Computed values

We ran PBEsol on ordered Sr0.5Ca0.5RuO3 (#121) and found that its E_form is -1.90 eV atom⁻¹. We ran r2SCAN on PbCaTi2O6 (#123) (remark: doubtful: it includes the strain energy of another functional's geometry) and found that its E_form is -2.99 eV atom⁻¹. We ran rVV10 on Sn2NbMo2S10 (#164) and found that its E_form is -0.64 eV atom⁻¹. We ran r²SCAN+D3(BJ) on Ca3Ag3PBi2 (#174) and found that its E_form is -0.73 eV atom⁻¹. We ran r2SCAN on WNbCo6 (#123) and found that its E_form is 0.06 eV atom⁻¹. We ran PBEsol on Si3Ge7 (R3m) and found that its E_form is 0.01 eV atom⁻¹. We ran PBEsol on ScInAlN3 (#8) and found that its E_form is -0.97 eV atom⁻¹. When Au9InSn2 (P2) is calculated with PBE (remark: doubtful: it includes the strain energy of another functional's geometry), the E_form is -0.04 eV atom⁻¹. When ZrPtSb2Br2 (#6) is calculated with PET-OMat-S (machine-learned potential) (remark: doubtful: it includes the strain energy of another functional's geometry), the E_form is -0.57 eV atom⁻¹. When CuPt-ordered In0.5Al0.5P is calculated with PET-OMat-S (machine-learned potential), the E_form is -0.40 eV atom⁻¹. We ran PET-OMat-S (machine-learned potential) on Mn2AuNiSb2 (P-62m) and found that its E_form is 0.12 eV atom⁻¹. We ran r2SCAN on ordered AlAs0.5Sb0.5 (#115) and found that its E_form is -0.41 eV atom⁻¹. We ran LDA on ordered SrZr0.5Ti0.5O3 (#25) and found that its E_form is -3.55 eV atom⁻¹. In the lab, AlPO4 (P3121) shows a formation enthalpy of -1733.4 kJ/mol (berlinite, 298.15 K). We ran SCAN on alpha-quartz-type AlPO4 (remark: doubtful: it includes the strain energy of another functional's geometry) and found that its E_form is -2.96 eV atom⁻¹. When ZrPtSi2 (Pmn21) is calculated with PET-OMAD-S (machine-learned potential), the E_form is -0.80 eV atom⁻¹. We ran PBE on ordered CdMnSe0.5Te1.5 (#156) and found that its E_form is -0.21 eV atom⁻¹. We ran SevenNet-0 (machine-learned potential) on K3BiNb2O9 (#99) and found that its E_form is -2.01 eV atom⁻¹. When In3GaP2As2 (Cm) is calculated with PET-MAD-S 1.6 (machine-learned potential), the E_form is -0.38 eV atom⁻¹. We ran r2SCAN on LiAsWO6 (#74) and found that its E_form is -1.85 eV atom⁻¹. We ran AM05 on Hf3WSi2 (C2) and found that its E_form is -0.66 eV atom⁻¹. When BaPbZr2O6 (#63) is calculated with PBEsol (remark: doubtful: it includes the strain energy of another functional's geometry), the E_form is -2.95 eV atom⁻¹. We ran PBEsol on ordered Zr0.5Ti0.5SiO4 (#150) (P321 order with 0% unlike pairs) (remark: doubtful: it includes the strain energy of another functional's geometry) and found that its E_form is -2.89 eV atom⁻¹. When ordered CuInS0.5Se1.5 (#5) is calculated with LDA, the E_form is -0.45 eV atom⁻¹. When MoSnSe4 (#10) is calculated with rVV10 (remark: doubtful: it includes the strain energy of another functional's geometry), the E_form is -0.28 eV atom⁻¹.